DFT results

crystal & case & functional & remark & log10[uptake rate on Mo(110) / uptake rate on SiO2] at 250 °C & log10[uptake rate on Mo(110) / uptake rate on SiO2] at 400 °C & log10[uptake rate on Mo(110) / uptake rate on SiO2] at 550 °C \\
\hline
clean molybdenum (110) versus OH-terminated amorphous SiO2 (4.1 OH/nm²) & initial uptake of MoCl5 after the inhibitor benzenethiol (100 Pa; a full layer wherever it stays), precursor at 10 Pa & transition-state theory on rev-vdW-DF2//r²SCAN+rVV10 (no better than guessing on published processes) & this method missed its lab check on sticking probabilities; first steps on ideal surfaces, not a film's selectivity; one patch of a glass that a learned potential made; the slab has a lower form; this approach missed its lab check on selectivity; uptake on Mo(110) may be too high; uptake on SiO2 may be too low & 2.0 & 2.5 & 2.8 \\